We ran PBEsol on Li2InSbSe4 (I-4m2, tetragonal) and found that its E_form is -0.7 eV/atom. We ran r²SCAN on Cu2ZnGa2Se2S3 (Cm) and found that its E_form is -0.7 eV/atom. When CaZn2Bi2 (P-3m1) is calculated with vdW-DF3-opt2 (remark: doubtful: it includes the strain energy of another functional's geometry), the E_form is -0.3 eV/atom. We ran PET-OMAD-S (machine-learned potential) on Ga4AlPSb4 (Imm2, orthorhombic) and found that its E_form is -0.2 eV/atom. When Ca4Ag2Ga (R-3m) is calculated with r²SCAN, the E_form is -0.3 eV/atom. We ran PET-OMat-S (machine-learned potential) on titanium monosilicide (Cmcm, orthorhombic) and found that its E_form is -0.8 eV/atom. Experiment gives TiSi (Pnma) a formation enthalpy of -0.85 eV/atom (298 K). We ran r²SCAN+rVV10 on germania (C2/m, monoclinic) and found that its E_form is -1.9 eV/atom. Experimentally, GeO2 (hexagonal, P3121) has a formation enthalpy of -558.35 kJ/mol (298 K). When a nanosheet of HfTaSe (P4/nmm, tetragonal) (1L nanosheet) is calculated with PET-MAD-S 1.6 (machine-learned potential) (remark: doubtful: it includes the strain energy of another functional's geometry), the E_form is -0.8 eV/atom. When Rb2CdCl2Br2 (I4/mmm, tetragonal) is calculated with r²SCAN, the E_form is -1.8 eV/atom. We ran PBEsol on cesium graphite (P6/mmm, hexagonal) and found that its E_form is -0.1 eV/atom. As measured, CsC8 (phase not stated) has a formation enthalpy of -83.2 kJ/mol, or -0.0958 eV/atom. We ran r²SCAN-L on TaCrAlC (P6_3mc, hexagonal) (remark: doubtful: it includes the strain energy of another functional's geometry) and found that its E_form is -0.3 eV/atom. We ran PBEsol on In5NAsP2Sb (Pm, monoclinic) and found that its E_form is 0.0 eV/atom. We ran r²SCAN on Fe2P-type Pt2Ge and found that its E_form is -0.4 eV/atom. When ZrTi5Fe4Cu2 (I4/mmm) is calculated with r²SCAN, the E_form is -0.1 eV/atom. We ran LDA on GeSc2Te4 (R3m) and found that its E_form is -0.9 eV/atom. We ran PBEsol on Rb2AgRhCl6 (Fm-3m, cubic) and found that its E_form is -1.2 eV/atom. We ran PET-OMat-S (machine-learned potential) on Cu2SnS2Se (Cmc2_1, orthorhombic) and found that its E_form is -0.3 eV/atom. When FeNi5 (Cmmm, orthorhombic) is calculated with PBEsol, the E_form is -0.1 eV/atom. We ran MS1 on Ta3NbCo12 (Im-3m, cubic) (remark: doubtful: it includes the strain energy of another functional's geometry) and found that its E_form is -0.2 eV/atom. When Mg4AlGa3S10 (Cm, monoclinic) is calculated with r²SCAN+D3(BJ), the E_form is -1.3 eV/atom. When HfPtSe3Te (Cm, monoclinic) is calculated with HSE06+D3(BJ) (remark: doubtful: it includes the strain energy of another functional's geometry), the E_form is -0.8 eV/atom. When Pt12GaPbAl2 (I4/mmm) is calculated with r²SCAN, the E_form is -0.5 eV/atom. When Sc3AgAl3Ge2 (P-62m) is calculated with LDA (remark: doubtful: it includes the strain energy of another functional's geometry), the E_form is -0.6 eV/atom. We ran r²SCAN on BeZn4S5 (I-4m2, tetragonal) (remark: doubtful: it includes the strain energy of another functional's geometry) and found that its E_form is -1.0 eV/atom. When Ir2Sn (Pnma) is calculated with SCAN (remark: doubtful: it includes the strain energy of another functional's geometry), the E_form is 0.1 eV/atom. When a sheet of LiCN4H2O (P-1) (1 layer) is calculated with r²SCAN+D3(BJ), the E_form is -0.4 eV/atom. When Ti6CN3 (P2_1/m, monoclinic) is calculated with rVV10 (remark: doubtful: it includes the strain energy of another functional's geometry), the E_form is -1.3 eV/atom. We ran MS-PBEl on LaRuNiGa2 (P4/nmm, tetragonal) (remark: doubtful: it includes the strain energy of another functional's geometry) and found that its E_form is -0.5 eV/atom. We ran PET-MAD-S 1.6 (machine-learned potential) on Ca2Ir2Al3 (C2/m, monoclinic) and found that its E_form is -0.8 eV/atom. We ran r²SCAN on La2AuAl6Ge4 (R-3m, rhombohedral) and found that its E_form is -0.5 eV/atom. We ran rVV10 on a nanosheet of LuSbI6 (C2, monoclinic) (1L nanosheet) and found that its E_form is -1.1 eV/atom. When La4FeCo3Sn4N4 (I-42m, tetragonal) is calculated with SOGGA (remark: doubtful: it includes the strain energy of another functional's geometry), the E_form is -0.6 eV/atom.